crystal  symmetry  system  method  remark  formation energy [eV per atom]
lutetium indium telluride (LuInTe3)  Cmc2_1, #36  -  MACE-MPA-0+D3(BJ) (machine-learned potential)  -  -0.77
Ga2B2NAs3  Amm2  -  PBEsol  -  0.16
NaAgGaAlO4  I-4, #82  I-4 atomic arrangement with 33% mixed pairs  PBEsol  -  -1.92
Ni-In-Sn compound Ni12In3Sn  P4/mmm, #123  -  r2SCAN  -  -0.06
strontium tin oxide (Sr2SnO4)  Fddd, #70  -  AM05  doubtful: it includes the strain energy of another functional's geometry  -2.30
gold zinc oxide (Au2ZnO4)  Fd-3m, #227  -  LDA  doubtful: it includes the strain energy of another functional's geometry  -0.25
Ba-Zn-Ga-Al compound BaZnGa2Al  I-4m2, #119  -  BLYP  doubtful: it includes the strain energy of another functional's geometry  -0.41
titanium phosphide (Ti5P6)  Cmmm, #65  -  r2SCAN  -  -0.90
Cd3PCl3  Pm, #6  -  r2SCAN  -  -0.91
radium lead phosphide (RaPb2P2)  P-3m1, #164  -  TM  -  -0.29
ordered Nb3Al0.5Ga0.5  Amm2, #38  -  LDA  doubtful: it includes the strain energy of another functional's geometry  -0.18
lanthanum vanadium oxide (LaVO3)  C2/m, #12  -  PBEsol  doubtful: it relaxed to a cell whose proportions differ from the given one's by over 8%  -3.00
MgMn2NP  Cmcm, #63  -  r2SCAN  -  -0.46
Ce-Gd-In compound CeGd2In3  P4/mmm, #123  -  PBEsol  -  -0.49
Sc-Pt-Cu compound ScPtCu2  P4/mmm, #123  -  AM05  doubtful: it includes the strain energy of another functional's geometry  -0.47
Pb2MgHgS4  Pmm2  -  LDA  -  -0.70
Ti-Ir-Al compound Ti4IrAl5  P4/mmm, #123  -  r2SCAN  -  -0.56
Nb-Cr compound Nb3Cr2  I4/mmm, #139  -  PBEsol  -  0.05
cesium silver bromide (Cs2AgBr7)  I4/mmm, #139  -  r2SCAN  -  -1.10
HgPb3S3Se  R3m, #160  -  SevenNet-l3i5 (machine-learned potential)  -  -0.39
Sc-Ag-Li compound Sc2AgLi  Cmcm, #63  -  PBEsol  -  -0.08
MgHg6S7  R3m  -  PET-OMAD-S (machine-learned potential)  -  -0.36
SbGa3Se4Te2  Cm, #8  -  PET-OMAD-S+D3(BJ) (machine-learned potential)  -  -0.28
K2CAs2  C2/m, #12  -  LAK  -  -0.12